{"compound": "oxygen vacancy in low-density amorphous InGaZnO4 (4.75 g/cm³)", "system": "simulation cell of 168 atoms, sample ID 8", "method": "DD-PBE0 + transition-state theory with r2SCAN prefactors", "remark": "a learned potential made the glass; not checked against measurements; corrected for the glass's own relaxation; a lower path may be missing", "log10(D [cm²/s]) (q = +2, T = 100 °C)": -23.7, "log10(D [cm²/s]) (q = +2, T = 200 °C)": -19.1, "log10(D [cm²/s]) (q = +2, T = 300 °C)": -16.2, "log10(D [cm²/s]) (q = +2, T = 400 °C)": -14.1}